- SiTeS in Pnnn, no. 48: r²SCAN+D4 magnetization M 0.0 μB/atom
- Al4Ge9SiO26 in P-1, no. 2: r²SCAN+rVV10 magnetization M 0.0 μB/atom
- InTaSe3 in Pnma, no. 62: r2SCAN meta-GGA magnetization M 0.0 μB/atom
- AgBe2GaTe4 in I-42m, no. 121: HSE06+D3 magnetization M 0.0 μB/atom
- Cs2ZnInBi2 in P3m1, no. 156: r²SCAN+rVV10 magnetization M 0.0 μB/atom
- Sr3CuNb2O9 in C2/m, no. 12: r²SCAN+U+rVV10 magnetization M 0.0 μB/atom
- Zn24S23 in Cm, no. 8: r2SCAN meta-GGA magnetization M 0.0 μB/atom
- Pd4AgZnI in P4/mmm, no. 123: r2SCAN meta-GGA magnetization M 0.0 μB/atom
- NiAlO(AsO4) in P-1, no. 2: r²SCAN+U magnetization M 0.0 μB/atom
- Cu2MgTiO4 in P2/c, no. 13: r2SCAN meta-GGA magnetization M 0.0 μB/atom
- CsPt2Sb in Pmmn, no. 59: r²SCAN+rVV10 magnetization M 0.0 μB/atom
- HfVAlC in P6_3mc, no. 186: DFT (PBEsol) magnetization M 0.0 μB/atom
- Ag5InTe4 in P-42m, no. 111: r²SCAN+rVV10 magnetization M 0.0 μB/atom
- Li5Zn2N3 in R-3m, no. 166: r²SCANh magnetization M 0.0 μB/atom
- Ba3GeO in Pbcm: r²SCAN+rVV10 magnetization M 0.0 μB/atom
- W5Ge3 in P4mm, no. 99: r2SCAN meta-GGA magnetization M 0.0 μB/atom
- Ce3O in P6_322, no. 182: r2SCAN meta-GGA magnetization M 0.0 μB/atom
- Rb2BaOTe in P212121: HSE06+D3 magnetization M 0.0 μB/atom
- InGa2F9 in P321, no. 150: r2SCAN meta-GGA magnetization M 0.0 μB/atom
- γ-LiFeO2 in I41/amd: r²SCAN+U magnetization M 0.0 μB/atom
- Ca8Y4Cu3O6N6 in Immm, no. 71: r2SCAN meta-GGA magnetization M 0.0 μB/atom
- tetragonal PdS: r²SCANh magnetization M 0.0 μB/atom
- Rh4PdCu4Zn7Ge2 in P4/mmm: r2SCAN meta-GGA magnetization M 0.0 μB/atom